Simulation summary

Formula	Space group	Theory	Density of states within about 0.2 eV of the Fermi energy [states/eV per atom]
PbAg4	R-3m	DFT-PBEsol	0.281